Crystal  Symmetry  Case  Method  Remark  Isotropic ²⁷Al hyperfine coupling a [MHz]  Axial ²⁷Al hyperfine coupling b (A∥ = a + 2b) [MHz]
wurtzite aluminum nitride  P6₃mc  Sc at the Al position adjacent to Be at the Al position, charge 0, spin 1/2, about C1 symmetry, nucleus: Al with 4 N at 1.87 to 1.90 Å, 1.88 Å from the atom with the most spin, the higher in isotropic coupling's size of 2 such  DD-PBE0 on HSE06 geometries  the isotropic part lacks core polarization  -27.5  1.04